| compound | symmetry | functional | energy offset between the first and second valence bands [eV] |
|---|---|---|---|
| trigonal BiGaKH | P3m1 | r2SCAN+rVV10 | 0.00 |